Simulation summary

When CoRb<sub>2</sub>F<sub>4</sub> (I4/mmm) is calculated with r2SCAN+U, the calculated energy gap is 3.90 eV. We ran r2SCANh on CsAuHg (P4/nmm) and found that its calculated energy gap is 0.54 eV. We ran HSE06 on CsBa2SnS4Cl (I4/mcm) and found that its calculated energy gap is 3.37 eV. In experiments on CsBa2SnS4Cl (α, monoclinic), the band gap is 2.6 eV. When cubic double perovskite MoCaBa<sub>2</sub>O<sub>6</sub> is calculated with HSE06, the calculated energy gap is 3.46 eV. When V<sub>2</sub>MgO<sub>6</sub> (C2) is calculated with r2SCAN, the calculated energy gap is 3.52 eV. We ran r2SCAN+rVV10 on PtRb<sub>2</sub>Br<sub>2</sub>Cl<sub>3</sub> (I4/mmm) and found that its calculated energy gap is 0.00 eV. When GaAlTe3 (Cm) is calculated with HSE06, the calculated energy gap is 0.96 eV. When Li4SnS3 (Pmmn) is calculated with HSE06, the calculated energy gap is 1.66 eV. We ran r2SCAN on ReGdO<sub>4</sub>Cl<sub>2</sub> (C2/m) and found that its calculated energy gap is 2.28 eV. When MgH<sub>2</sub>P<sub>2</sub>O<sub>5</sub> (I4<sub>1</sub>) is calculated with PBE, the calculated energy gap is 6.26 eV. We ran r2SCAN on GdAgTl6 (Fm-3m) and found that its calculated energy gap is 0.00 eV. When CmPt (Cmcm) is calculated with r2SCAN, the calculated energy gap is 0.00 eV. When AuMn<sub>2</sub>Na<sub>3</sub>O<sub>6</sub> (P-1) is calculated with r2SCAN+U+rVV10, the calculated energy gap is 2.18 eV. When B-Ta<sub>2</sub>O<sub>5</sub> is calculated with HSE06, the calculated energy gap is 4.73 eV. When Ta2O5 (phase not stated) is measured, the band gap is 4.0 eV (approximate). We ran HSE06 on CsPO3 (Pnma) and found that its calculated energy gap is 6.82 eV. When Cu2As2Te3I2 (P-3m1) is calculated with HSE06, the calculated energy gap is 0.83 eV.